Ge2 Nb1 Ni3 (P63/mmc) | PET-OMat-S (machine-learned potential) | formation energy: -0.32 eV atom⁻¹
Co6 Ge1 Mn5 (Immm), -1% [001] uniaxial strain | PET-OMat-S (machine-learned potential) | cell volume per atom: 11.5 Å³ per atom